Calculations on ordered Zr0.5Ti0.5O2 (space group P-4m2, No. 115) with PBE (remark: doubtful) yield a conduction-band effective mass of 1.04 mₑ.

Calculations on Mg2 O3 Sn1 (space group P-3m1, No. 164) with PBEsol yield a hole effective mass mh* harmonically averaged over directions of 0.981 mₑ.